Neutral Li on the Mn site in LiMnNbO4 (space group P4322) (28-atom simulation cell) was studied in DFT-HSE06, where its calculated largest energy gap near the Fermi level equals 1.620 eV, its calculated electronic gap between occupied and empty levels equals 1.360 eV, its net magnetic moment of the simulation cell (spin only) equals 14 μB and its largest atomic spin magnetic moment equals 4.543 μB.